Task: estimate the DFT-PBE result for Al12Ta (space group #204) (remark: without LO-TO splitting).
Answer: highest Γ-point phonon frequency 326 cm-1

Task: estimate the PET-OMat-S (machine-learned potential) result for In4N3Cl3 (space group #8) (remark: without LO-TO splitting).
Answer: highest Γ-point phonon frequency 718 cm-1

Task: estimate the rev-vdW-DF2 result for SnHfS2Se2 (space group #6) (remark: without LO-TO splitting).
Answer: highest Γ-point phonon frequency 302 cm-1

Q: What does PET-OMat-S (machine-learned potential) give for Mo4Ti3 (space group #12) (remark: without LO-TO splitting)?
A: The highest Γ-point phonon frequency is 252 cm-1.

Task: estimate the DFT-PBEsol result for Cu2InGaO4 (space group P-3m1) (remark: without LO-TO splitting).
Answer: highest Γ-point phonon frequency 731 cm-1

Q: What does DFT-PBEsol give for CsRbSnF6 (space group P3m1) (remark: without LO-TO splitting)?
A: The highest Γ-point phonon frequency is 538 cm-1.

Q: What does PET-MAD-S 1.6 (machine-learned potential) give for NbTaN (space group #156) (remark: without LO-TO splitting)?
A: The highest Γ-point phonon frequency is 505 cm-1.

Task: estimate the PET-MAD-S 1.6 (machine-learned potential) result for ordered Hf0.2Ti0.8N (space group #71) (remark: without LO-TO splitting).
Answer: highest Γ-point phonon frequency 584 cm-1

Q: What does MACE-MPA-0 (machine-learned potential) give for ordered WGe0.5Si1.5 (space group #99) (remark: without LO-TO splitting)?
A: The highest Γ-point phonon frequency is 405 cm-1.

Q: What does PET-OMat-S (machine-learned potential) give for NiPtSi (space group #216) (remark: without LO-TO splitting)?
A: The highest Γ-point phonon frequency is 355 cm-1.

Task: estimate the SevenNet-l3i5 (machine-learned potential) result for MoCrCN (space group #156) (remark: without LO-TO splitting).
Answer: highest Γ-point phonon frequency 856 cm-1

Q: What does PET-MAD-S 1.6 (machine-learned potential) give for ordered In0.6Al0.4P0.6As0.4 (space group #160) (remark: without LO-TO splitting)?
A: The highest Γ-point phonon frequency is 439 cm-1.

Task: estimate the PET-MAD-S 1.6 (machine-learned potential) result for Zn5SeTe4 (space group I-4) (remark: without LO-TO splitting).
Answer: highest Γ-point phonon frequency 203 cm-1

Task: estimate the r2SCAN+D3(BJ) result for Na2KCl3 (space group #71) (remark: without LO-TO splitting).
Answer: highest Γ-point phonon frequency 235 cm-1

Q: What does DFT-PBE give for ordered Cd0.6Hg0.4Se0.2Te0.8 (space group #119) (remark: without LO-TO splitting)?
A: The highest Γ-point phonon frequency is 157 cm-1.

Task: estimate the DFT-PBEsol result for ordered Mg0.5Zn0.5Se (space group #160) (remark: without LO-TO splitting).
Answer: highest Γ-point phonon frequency 293 cm-1